First-principles data

Ca5Ag4Ge (P4/mmm) | r²SCAN | ρλ along the worst axis 28.2 ×10⁻¹⁶ Ω m²
Rb2PuBr4F2 (C2/m) | r2SCAN+rVV10 shifted to the HSE06 gap | refractive index at 589 nm at 49° to the c axis 1.71 | refractive index at 589 nm in a direction 38° from the a axis 1.83 | refractive index n_b at 589 nm 1.93